{"compound": "C8H16N2O6Zn", "space_group": "P21/c, no. 14", "method": "r²SCAN+rVV10", "shear modulus [GPa]": 12.9, "Young's modulus [GPa]": 32.4, "Poisson ratio": 0.25, "density [g/cm³]": 1.94, "hydrostatic bulk modulus [GPa]": 18.9, "universal anisotropy index": 1.2}